Calculations on a neutral molybdenum vacancy defect in TiMo2Pt (P4_2/mmc) (periodic cell with 32 atoms) with r²SCAN+SOC yield a mean density of states in a window of roughly ±0.4 eV centred on EF of 1.025 states/eV per atom.
Calculations on VCo6Ge6 (P6/mmm) with r2SCAN yield a mean density of states in a window of roughly ±0.4 eV centred on EF of 0.682 states/eV per atom, a DOS spin polarization near EF of -38.96 % and a largest atomic spin magnetic moment of 2.061 μB.